DFT results

| formula | method | remark | Gibbs adsorption energy within the harmonic approximation at 200 °C and 10 Pa [eV] | Gibbs adsorption energy within the harmonic approximation at 300 °C and 10 Pa [eV] | Gibbs adsorption energy within the harmonic approximation at 400 °C and 10 Pa [eV] |
|---|---|---|---|---|---|
| SiH₂Cl₂ on Si-terminated RhSi(011) (MnP prototype, axes b < a < c) | rev-vdW-DF2 | this method missed its lab check on binding energies; some starts fell apart, so it may be short-lived | 0.68 | 0.91 | 1.14 |